Calculated properties

compound & symmetry & case & theory & result & lab value \\
\hline
scandium sesquisulfide & #70 & +2.4% equibiaxial strain in (001), other strain components zero & r2SCAN+D3(BJ) & calculated lowest direct band-gap energy E_dir 1.429 eV & unstrained Sc2S3 (Fddd): band gap = 2.78 eV \\
In3 Na1 Sb2 Te2 & #115 & fixed AgIn₃Sb₂Te₂ cell & DFT (PBEsol) & calculated E_gap 0.28 eV & - \\